{"compound": "Te4Tl4Zr", "space_group": "C2/m, No. 12", "system": "(110) surface plane, d_slab = 16.2 Å", "method": "HISS+SOC", "calculated smallest valence-to-conduction band gap at the same k-point [eV]": 1.318}
{"compound": "KPbP", "space_group": "P63mc", "system": "(11-20) surface, 6.2 Å film", "method": "PBEsol", "calculated smallest valence-to-conduction band gap at the same k-point [eV]": 0.665}